DFT (r2SCAN) predicts that a Si dangling bond (backed by one Ge, one O and one Si) with added OH near the interface of HfO2/SiO2 on Si0.5Ge0.5(001) strained to Si (interface 4: lower (001) face of Si0.5Ge0.5 abutting SiO2, 0.4 Å into Si0.5Ge0.5) (remark: one site in one model; this method missed its lab check) has a O-H bond length (charge state 0) of 0.966 Å, a harmonic O-H stretch wavenumber (charge state 0) of 3712 cm-1, an anharmonic O-H stretch wavenumber (charge state 0) of 3509 cm-1, a harmonic O-D stretch wavenumber (charge state 0) of 2702 cm-1 and an anharmonic O-D stretch wavenumber (charge state 0) of 2595 cm-1.

r2SCAN ΔSCF gives an O atom (neighbours Ga at 1.84 Å (which has 4 O), In at 2.09 Å (4 O), In at 2.15 Å (6 O); 3.58 Å from the defect) at an O vacancy holding one H (charge -1; as H on metal; the missing O was bonded to 4 In; nearest metals In at 2.0 Å, In at 2.1 Å, In at 2.3 Å, In at 2.4 Å and In at 3.8 Å) in amorphous In-Ga-O with In:Ga = 1:1 (remark: not checked against measurements; a learned potential made the glass; it may ionize in a larger cell; metals trap two of the electrons, and in HSE06 such forms are almost never as stable as charge +1; without the cell's charged background, about 0.2 eV higher per unit of positive charge) a core-level O 1s binding-energy shift (relative to its element's mean in the defect-free film) of 0.07 eV.

ωB97M-V/SMD//B3LYP-D4 gives the intermediate in the aqueous cleavage of the Si-N bond of Si(OH)3-NHSi(OH)3 (a cluster model of silicon nitride) by H3PO4 with H3O⁺ (3 further explicit waters, etchant at 1 mol/L, its parts already together, associative path; at this point: adduct) a Si-N Wiberg bond order (bond to the leaving group) of 0.39, an intrinsic atomic orbital charge on the central Si of 1.86 e and an intrinsic atomic orbital charge on the leaving N of -0.97 e.

DFT (r2SCAN) predicts that an In-vacancy complex (VGe–InGe) in Ge (ground-state configuration in each charge state) (remark: the spin is unsure) has a transition level above valence band (0/-1) of 0.07 eV, a pressure coefficient of the transition level's height above the valence band (0/-1) of 1 meV/GPa and a pressure coefficient of the transition level's depth below the conduction band (0/-1) of 46 meV/GPa.

DFT (r2SCAN) predicts that a vanadium dopant on a Sn site in tetragonal rutile SnO2 (N↑ − N↓ equivalent to 1 μB at q = 0 and 2 μB at q = -1) (remark: one charge would lose its carrier to a band) has a mass-weighted displacement ΔQ between the charge states (0/-1) of 0.97 amu^½ Å and a largest displacement of an atom between the charge states (0/-1) of 0.07 Å.

HSE06 (relaxed in HSE06) predicts that interstitial hydrogen in amorphous aluminum tin zinc oxide (Al:Sn:Zn = 1:2:4) (remark: a learned potential made the glass; probably too shallow; leaves out levels buried in the valence band) has a standard deviation over sites of the filled Kohn-Sham level of H (charge -1) of 0.30 eV.

RPBE ΔSCF on r2SCAN+rVV10 geometries gives a Co atom (in C2CoNO3; bonded to 2 C and N, and to 2 Ir of the surface) of reacted Co(CO)3(NO) (split into C2CoNO3 (on Ir) and CO (on Ir)) on bare Ir(111) (coverage 0.98 per nm²) (remark: its lab check passed, but had no case like this; its calibration, in a metal, may not carry over; other products may be lower; less sure for a transition metal in a compound) a core-level Co 2p3/2 binding energy (from the Fermi level, calibrated to one measured line) of 778.94 eV.

r2SCAN ΔSCF on r2SCAN+rVV10 geometries gives a surface O atom (bonded to Ga, and to Hf of the adsorbate; 0.6 Å below the adsorbate-free surface's top heavy atom) beside the adsorbed product of the step O-H* + O-Hf(NMe2)3* → (O)2Hf(NMe2)2* + HNMe2 (earlier: Hf(NMe2)4 binds at O-H and loses NMe2 as HNMe2) on amorphous InGaZnO4 with 6.9 OH per nm² (coverage 0.86 per nm²) (remark: its lab check passed, but had no case like this; one small patch, and a learned potential made the glass; the surface is metastable, as it has a lower form; the product may have lower forms) a core-level O 1s binding energy (from the vacuum level of the adsorbate-free surface, calibrated to one measured line) of 534.34 eV, a core-level O 1s binding-energy shift (relative to the substrate's own line) of -0.21 eV, an initial-state part of the O 1s shift (relative to the substrate's own line) of -0.66 eV and a final-state (screening) part of the O 1s shift (relative to the substrate's own line) of 0.45 eV.

optB88-vdW//rev-vdW-DF2 predicts that Ni(acac)2 adsorbed on Al-terminated NiAl(100) (acac: acetylacetonate) (remark: the same calculation in rev-vdW-DF2 missed its lab check) has an adsorption energy (negative if bound) of -6.88 eV and a formation energy (against Ni(s), CH4(g), H2O(g) and H2(g)) of 3.91 eV.

r2SCAN-D4/SMD//B3LYP-D4 gives F⁻-mediated Si–Si scission of Si(OH)3-Si(GeH3)3 (a cluster representing SiGe) in aqueous medium (with 3 extra explicit water molecules and 1 M etchant, via an associative route) (remark: this method missed its lab check) a Gibbs energy barrier at 25 °C (largest rise from the reactants or any minimum reached first) of 38.7 kJ/mol and a log10 of the Eyring rate per bond in s⁻¹ (25 °C, 1 mol/L of etchant) of 6.0.

ωB97X-D3(BJ) predicts that the product complex of the gas-phase oxygen transfer MoBr4 + N2O → MoOBr4 + N2 (spin multiplicity 3) has an entropy at 298 K and 1 bar relative to the separated reactants of -113.5 J/(mol K), a total Hirshfeld charge on the first reactant's atoms of 0.21 e and a net spin population on the first reactant's atoms of 2.04.

PW6B95-D3(BJ)//ωB97X-D3(BJ) predicts that the pre-reaction complex of the gas-phase protolysis Al(C2H5)2(CH3O) + CH3OH → Al(C2H5)(CH3O)2 + C2H6 (S = 0) (remark: not checked against measurements) has an enthalpy at 298 K relative to the separated reactants of -81.1 kJ/mol.

r2SCAN+rVV10 predicts that w-ZnO with 8.33% Ga and 4.17% compensating vacancies on the cation sublattice (zero stress, single Zn42Ga4O48 SQS, homogeneous polarization switching via the nonpolar h-BN-like phase) has a volume per cation site (at the transition state) of 22.23 Å³, a c/a ratio (at the transition state) of 1.298 and a calculated band gap (at the transition state) of 1.37 eV.

DD-RSH-CAM gives a F dopant on a Ge site (FGe) in tetragonal GeSi3 (P-4m2, #115) (alloy with ordered site occupancies) (remark: this method missed its lab check) a transition level below conduction band (+1/0) of 0.59 eV.

hybrid DFT (HSE06) gives Zr on Al's site next to interstitial H in wurtzite AlN (P63mc) (charge -1, spin 1/2, about Cs symmetry, nucleus: Al with 4 N at 1.83 to 1.91 Å, 5.31 Å from the atom with the most spin) a net spin on the atom (in its Voronoi cell) of 0.005 electrons, a net s spin on the atom (in its PAW sphere) of 0.002 electrons and a net p spin on the atom (in its PAW sphere) of 0.002 electrons.

DFT (PBEsol) gives atomic N_ads on the (111) face of cubic Al (Fm-3m, #225) (unreconstructed (332) vicinal face with 13.1 Å terraces, close-packed B ledges (triangular microfacets) decorated with one nitrogen atom per 8.5 Å, each attached to 2 Al at the ledge's edge and 1 at its foot) (remark: not checked against measurements; on a coarse k-mesh; may be a saddle) an energy above its best site at the step of 0.20 eV.

CCSD(T) with a fixed core hole on r2SCAN+rVV10 geometries predicts that a C atom (bonded to H and 3 C) of gaseous isobutane (molecule in vacuo) has a core-level C 1s binding-energy shift (relative to C bonded to 4 H in gaseous CH4) of -0.26 eV.

rev-vdW-DF2//r2SCAN+rVV10 predicts that the etch step *GeCl2 + HCl(g) → *GeCl2-Cl + H (on 1 O) (HCl splitting its H-Cl bond; once the site has reacted with 2 HCl) on bare rutile GeO2(110) slab (in-plane cell area of 1.07 nm²) (remark: not checked against measurements; sensitive to the slab's thickness) has an activation barrier (from the adsorbed state) of 1.03 eV, a transition-state energy (relative to the separated reactants) of 0.56 eV and an overall barrier (largest rise from any state to a later one) of 1.03 eV.

DFT (r2SCAN) gives an extra O atom in amorphous Ru50Zr50 (mean over cells) (remark: not checked against measurements; a most stable site has a host atom moved to another place, and a lower one may have been missed; a learned potential made the glass) a zero-point correction to the solution energy at the most stable site (from triplet O2 gas) of 0.02 eV and a zero-point correction to the activation energy of diffusion of -0.01 eV.

DD-PBE0 on HSE06 geometries gives the Si-O pair (SiGa–OAs) in GaAs (charge +1, spin 1/2, about C1 symmetry, nucleus: Ga with 3 As at 2.40 to 2.42 Å, 4.14 Å from the atom with the most spin) (remark: this charge is never the stable one) a net spin on the atom (in its Voronoi cell) of 0.085 electrons.

hybrid DFT (HSE06) gives a Sn dopant on a Mg site (SnMg) in tetragonal MgZnSe2 (P-4m2, #115) (alloy with ordered site occupancies) (remark: the host's gap may be too narrow) a transition level above valence band (+2/+1) of 1.51 eV, a transition level below conduction band (+2/+1) of 1.44 eV, a transition level above valence band (+1/0) of 1.80 eV and a transition level below conduction band (+1/0) of 1.14 eV.

harmonic transition-state theory on RPBE//rev-vdW-DF2 predicts that bond scission in Ti(CH3)Cl3* yielding Ti(CH3)Cl2* + Cl* on Al-terminated Al3Ti(110) after adsorption of an additional 17.1 Al atoms nm⁻² (A = 1.4 nm²) (remark: DFT didn't follow the whole path; may be too fast, as any rise to the separated fragments isn't counted; the reactant is unbound in this method, so this means little) has a log10 of the forward rate constant in s⁻¹ (200 °C) of 7.6, a log10 of the forward rate constant in s⁻¹ (300 °C) of 8.3 and a log10 of the forward rate constant in s⁻¹ (400 °C) of 8.8.

PBEsol ΔSCF on r2SCAN+rVV10 geometries predicts that a Cl atom (bonded to 3 Ru of the surface; one of 2 alike) of reacted WCl6 (split into Cl4W (on O and Ru) and 2 × Cl (on Ru)) on 0.25 ML O(hcp)/Ru(0001)-(2×2) (adsorbate coverage of 0.99 per nm²) (remark: not checked against measurements; other products may be lower) has a core-level Cl 2p3/2 binding-energy shift (relative to Cl bonded to W in gaseous WCl6, after adding the adsorbate-free surface's work function) of -1.86 eV.

DFT (r2SCAN) gives Pd on Al's site in RhAl (Pm-3m) a Bader charge of Pd of -0.40 e, a magnetic moment of Pd of 0 μB, a relaxation volume of 3.1 Å³, a shortest Pd-Rh distance of 2.67 Å and a shortest Pd-Al distance of 2.92 Å.

LDA on r2SCAN+rVV10 geometries predicts that the Ru/o-HfO2/Ru stack in short circuit ((001)-oriented Pca2_1 film, (0001)-oriented metal) (8 cation layers, hexagonal close-packed Ru strained into lattice match with the film, sharp-interface monodomain model, P relative to Fm-3m fluorite) (remark: the same calculation in r2SCAN+rVV10 missed its lab check; the electrode is strained by up to 6.4%; includes any change in the interface's bonding) has a change in the electron barrier on polarization switching (pointing away from the electrode minus toward it) of -0.46 eV.

harmonic transition-state theory on r2SCAN+rVV10//rev-vdW-DF2 gives the reaction Si(CH3)2(N(C(CH3)(NCH(CH3)2))(CH(CH3)2))* → iPr-amd* + Si(CH3)2* on Co(0001) (iPr-amd: N,N'-diisopropylacetamidinate) (remark: the same calculation in rev-vdW-DF2 missed its lab check on barriers; its magnetic state may differ from rev-vdW-DF2's) a log10 of the forward rate constant in s⁻¹ (200 °C) of 5.9, a log10 of the forward rate constant in s⁻¹ (300 °C) of 7.2, a log10 of the forward rate constant in s⁻¹ (400 °C) of 8.1 and a log10 of the backward rate constant in s⁻¹ (300 °C, per site at unit coverages) of 2.4.

rev-vdW-DF2//r2SCAN+rVV10 predicts that the ligand transfer F* + Al(C2H5)3 → C2H5* + AlF(C2H5)2, which hands C2H5 to a top Hf atom (originally bonded to 5 F and 3 O) on fluorinated monoclinic HfO2(-111), with 18.3 F per nm² (1.31 nm² cell) (remark: r2SCAN+rVV10 missed its lab check on barriers; a higher saddle may lie on the way; a more strongly bound state lies off this path; the starting site has a lower form; the surface is metastable, as it has a lower form) has an overall barrier (largest rise from any state to a later one, desorption included) of 1.61 eV.

hybrid DFT (HSE06) gives interstitial C in C (Fd-3m) (net spin 1 μB at charge -1 and 0 μB at charge -2, in a metastable form at charge -2) (remark: one charge would lose its carrier to a band; from an extrapolated curve; such barriers missed their lab check, and real ones can be far lower) a classical capture barrier from the configuration-coordinate curves (electron capture at charge -1) of 0.12 eV.

r2SCAN with semicore states predicts that a Zn atom (bonded to 4 O at 1.89 to 2.14 Å) in amorphous 2:3:1 indium-gallium-zinc oxide (sample 8, generated by quenching, no defect introduced) (remark: such values missed their lab check; a learned potential made the glass) has a quadrupole coupling C_Q of ⁶⁷Zn of 27.0 MHz.

HSE06-D3(BJ)//r2SCAN+rVV10 gives the etch step (*N)2SiF2 + CF4(g) → (*N)SiF3 + *N(CF3) (CF4 breaking the Si-N back bond; once the site has reacted with 1 HF; the site also has a dative bond to *NH2) on β-phase Si3N4 (0001) surface functionalized with fluorine at 6.0 atoms/nm² and NH at 6.0 groups/nm² (in-plane cell area of 1.50 nm²) (remark: r2SCAN+rVV10 missed its lab check on barriers) an activation barrier (from the adsorbed state) of 3.74 eV, a transition-state energy (relative to the separated reactants) of 3.60 eV, a reverse barrier of 3.17 eV and an overall barrier (largest rise from any state to a later one) of 3.74 eV.

r2SCAN+rVV10 gives Ge-alloyed polar Pca2₁ Hf0.75Zr0.25O2 with Ge on 6.25% of cation sites (fully relaxed, single Hf23Zr7Ge2O64 SQS) an effective coordination number of Ge of 5.5, a mean bond length of Ge of 1.918 Å, an effective coordination number of Hf of 6.5, a mean bond length of Hf of 2.120 Å, an effective coordination number of Zr of 6.7 and a mean bond length of Zr of 2.139 Å.

PBEsol on r2SCAN+rVV10 geometries gives a rock-salt ZnO supercell with 4 of its 16 Zn atoms replaced by Be (single stress-free SQS cell, P1, axes apc ≤ bpc ≤ cpc) (remark: not checked against measurements; the rock-salt cell is probably only metastable; the rock-salt cell is far from its ideal form; functionals give different forms of the rock-salt cell) a mean Born effective charge of O along a of -2.16 e, a mean Born effective charge of O along b of -2.14 e and a mean Born effective charge of O along c of -2.14 e.